{"compound": "cesium scandium manganese iodide CsScMnI₆", "space_group": "P312", "system": "-1.5% biaxial strain in the (0001) plane", "method": "LDA", "total magnetic moment per atom [μB per atom]": 0.56}